{"compound": "Ba3AlO", "space_group": "Pm-3m", "method": "r²SCAN+rVV10", "ε2 at 3 eV excluding the intraband (Drude) term": 4.8, "ε2 at 5 eV excluding the intraband (Drude) term": 2.6}
{"compound": "Mn3Pd7Cu2", "space_group": "Fmmm", "method": "r2SCAN", "intraband plasma frequency [eV]": 4.22, "rms Fermi velocity ⟨v_F²⟩^(1/2) [×10⁵ m/s]": 5.36, "bulk resistivity × electron mean free path [×10⁻¹⁶ Ω m²]": 15.6, "minimum plasma energy ħω_p [eV]": 3.93, "largest principal value of ωp [eV]": 4.61, "resistivity–mean free path product along the best axis [×10⁻¹⁶ Ω m²]": 13.4}
{"compound": "Eu3Pt7B2", "space_group": "R-3m", "method": "r2SCAN", "density of electronic states at εF [per eV per atom]": 0.56}
{"compound": "Cs2B2S3O13", "space_group": "P2_1/c", "method": "r2SCAN", "average volume per atom [Å³/atom]": 15.1}
{"compound": "EuMnOsP2", "space_group": "I-4m2", "method": "r2SCAN", "dNN(Mn–P) [Å]": 2.35, "dNN(Os–P) [Å]": 2.35, "dNN(Eu–P) [Å]": 3.15}
{"compound": "Ba3Ir4Si16", "space_group": "I4/mmm", "method": "r2SCAN", "ρ × λ (worst axis) [×10⁻¹⁶ Ω m²]": 22.2}
{"compound": "Y3GaO", "space_group": "Pm-3m", "method": "r2SCAN", "formation energy per atom [eV atom⁻¹]": -1.53}
{"compound": "Rb2S2", "space_group": "P-62m", "method": "r²SCAN+rVV10", "average QTAIM charge of Rb [e]": 0.80, "average QTAIM charge of S [e]": -0.80}
{"compound": "NaPb2YBr8", "space_group": "P2/m", "method": "r²SCAN+rVV10", "formation energy per atom [eV atom⁻¹]": -1.50}
{"compound": "TiNb14Al", "space_group": "P4/mmm", "method": "r2SCAN", "elastic modulus c11 [GPa]": 232, "elastic modulus c12 [GPa]": 134, "elastic modulus c13 [GPa]": 132, "elastic modulus c33 [GPa]": 233, "elastic modulus c44 [GPa]": 18.7, "elastic modulus c66 [GPa]": 35.6}
{"compound": "ZnTi5N6", "space_group": "C2/m", "method": "r2SCAN", "3d-projected electron count per Zn site in the occupied bands": 10, "centroid of the occupied Zn 3d PDOS (EF = 0) [eV]": -7.71, "3d-projected electron count per Ti site in the occupied bands": 2.4, "centroid of the occupied Ti 3d PDOS (EF = 0) [eV]": -4.04, "2p-projected electron count per N site in the occupied bands": 4.3, "centroid of the occupied N 2p PDOS (EF = 0) [eV]": -5.10}
{"compound": "HgCo2Cl6", "space_group": "C2/c", "method": "r²SCAN+U+rVV10", "magnetic moment [μB per atom]": 0.00}
{"compound": "DyZn3P3", "space_group": "P6_3/mmc", "method": "r2SCAN", "formation energy per atom [eV atom⁻¹]": -0.75}
{"compound": "potassium hexaiodotechnetate(IV)", "space_group": "P2_1/c", "method": "HSE06", "calculated band gap [eV]": 2.03}
{"compound": "platinum pentafluoride", "space_group": "C2/c", "method": "r²SCAN+rVV10", "magnetic moment [μB per atom]": 0.00}
{"compound": "Fe3Sn", "space_group": "Pmmn", "method": "r2SCAN", "μ_Sn [μB]": -0.08}
{"compound": "C9H14GdN3O10", "space_group": "P-1", "method": "r²SCAN+rVV10", "μ0M [T]": 0.24}
{"compound": "Ba5Nb2O9(O2)", "space_group": "C2/c", "method": "r2SCAN", "5p-projected electron count per Ba site in the occupied bands": 5.9, "DOS-weighted average of E − E_VBM over occupied Ba 5p states [eV]": -11.36, "4d-projected electron count per Nb site in the occupied bands": 2.6, "DOS-weighted average of E − E_VBM over occupied Nb 4d states [eV]": -3.89, "2p-projected electron count per O site in the occupied bands": 5.0, "DOS-weighted average of E − E_VBM over occupied O 2p states [eV]": -2.50}
{"compound": "ZrCrSi", "space_group": "P4/nmm", "method": "r2SCAN", "unscreened free-carrier plasma energy ħω_p [eV]": 3.32, "lowest of the three principal unscreened plasma energies [eV]": 1.94, "energy of the lowest-lying plasmon [eV]": 17.54, "solar absorptance αs (opaque) [%]": 47, "visible light transmittance of a 10 nm film [%]": 24, "spectral width of the hyperbolic regime [eV]": 0.00}
{"compound": "CsMnAs", "space_group": "P4/nmm", "method": "r²SCAN + spin-orbit coupling", "magnetic anisotropy energy density [MJ/m³]": 0.47, "E_MAE [meV per magnetic atom]": 0.25}
{"compound": "AlNb4Te4Se4", "space_group": "F-43m", "method": "r²SCAN+rVV10 shifted to the HSE06 gap", "direct absorption coefficient at 589 nm [per μm]": 19, "ideal solar cell efficiency for a 0.5 μm thick absorber with direct absorption only [%]": 24.9}
{"compound": "SrAu2Te2", "space_group": "I4_1/amd", "method": "r²SCAN+rVV10 shifted to the HSE06 gap", "calculated offset of the absorption onset above the band gap [eV]": 0.12, "photon energy hν at the 10 per micron onset of direct absorption [eV]": 3.03, "direct absorption coefficient at 589 nm [per μm]": 1.2, "ideal solar cell efficiency for a 0.5 μm thick absorber with direct absorption only [%]": 19.3}
{"compound": "CsAgAl2Br8", "space_group": "P-3", "method": "r²SCAN+rVV10", "EFG Vzz (Al) [×10²¹ V/m²]": -0.047, "Al quadrupolar asymmetry parameter ηQ": 0.00, "absolute value of the nuclear quadrupole coupling constant of aluminum [MHz]": 0.167, "position of the highest-frequency peak in the aluminum NQR spectrum [MHz]": 0.050}
{"compound": "BBO", "space_group": "R-3c", "observed": "refractive index = 1.6749 (α, at 532 nm, in the basal plane), refractive index = 1.5534 (α, single crystal, at 532 nm, along c)", "method": "r²SCAN shifted to the HSE06 gap", "real part of the refractive index at 589 nm with the electric field perpendicular to c": 1.65, "refractive index along the c axis at 589 nm": 1.57}
{"compound": "RbTl2CdBr5", "space_group": "I4/mcm", "method": "r²SCAN+rVV10", "EFG Vzz (Cd) [×10²¹ V/m²]": -3.14, "Cd quadrupolar asymmetry parameter ηQ": 0.00}
{"compound": "TlCuScF6", "space_group": "C2", "method": "r²SCAN shifted to the HSE06 gap", "589 nm refractive index along an indicatrix axis inclined at 42° to a": 1.50, "b-axis refractive index at 589 nm": 1.54, "refractive index at 589 nm at 44° to the c axis": 1.55}
{"compound": "BaLaPt8B2", "space_group": "P6/mmm", "method": "r2SCAN", "CIELAB lightness": 79, "a* value": 2, "CIELAB b* (+ yellow, − blue)": 4, "CIELAB chroma C*": 4}
{"compound": "RaTa2V2O11", "space_group": "R-3m", "method": "r²SCAN shifted to the HSE06 gap", "real part of the refractive index at 589 nm with the electric field perpendicular to c": 2.05, "refractive index along the c axis at 589 nm": 2.06}
{"compound": "Zr3Rh", "space_group": "P4/mmm", "method": "r2SCAN", "unscreened free-carrier plasma energy ħω_p [eV]": 4.25, "lowest of the three principal unscreened plasma energies [eV]": 3.98, "energy of the lowest-lying plasmon [eV]": 10.50, "plasmonic FOM (−Re ε/Im ε) at 633 nm": 0.36, "solar absorptance αs (opaque) [%]": 36, "visible light transmittance of a 10 nm film [%]": 21}
{"compound": "UFe2Ge2", "space_group": "I4/mmm", "method": "r2SCAN", "4s-projected electron count per Ge site in the occupied bands": 1.3, "centroid of the occupied Ge 4s PDOS (EF = 0) [eV]": -9.25, "4p-projected electron count per Ge site in the occupied bands": 3.0, "centroid of the occupied Ge 4p PDOS (EF = 0) [eV]": -3.31}
{"compound": "Zr4Os2C", "space_group": "Fd-3m", "method": "r2SCAN", "dNN(Zr–C) [Å]": 2.33, "dNN(Zr–Os) [Å]": 2.70}
{"compound": "ScB9N", "space_group": "R-3m", "method": "r2SCAN", "bulk elastic modulus [GPa]": 233}